According to rev-vdW-DF2//r2SCAN+rVV10, MeSO3H adsorbed on amorphous Si2N2O with 1.7 NH2, 3.4 OH and 3.4 NH per nm² (coverage 0.85 per nm², intact) (remark: not checked against measurements; one small patch, and a learned potential made the glass; the surface is metastable, as it has a lower form; at best metastable, as a reacted form is lower in r2SCAN+rVV10) has a ΔE_ads (negative means binding) of -1.06 eV.
According to r2SCAN+rVV10, SiF2 on the (101) face of low-cristobalite SiO2 bearing 4.9 single silanol groups per nm² (molecular adsorption, coverage 0.61 nm⁻²) (remark: this method missed its lab check; at best metastable, as a reacted form is lower in r2SCAN+rVV10) has a ΔE_ads (negative means binding) of -0.80 eV.
According to HSE06-D3//r2SCAN+rVV10, HF on fluorinated α-Al2O3(1-102) with 8.2 nm⁻² terminal F and 8.2 nm⁻² bridging F (molecular adsorption, coverage 0.82 nm⁻²) (remark: not checked against measurements; partly dissociated, with a bond stretched by over 18%; the surface is metastable, as it has a lower form; a bond of the surface opens) has a ΔE_ads (negative means binding) of -1.30 eV.
At the ωB97M-V//r2SCAN+rVV10 level, H2S adsorbed on a free monolayer of MoS2, with one top S in 16 missing (coverage 0.72 per nm², intact) (remark: not checked against measurements) shows a ΔE_ads (negative means binding) of -0.38 eV.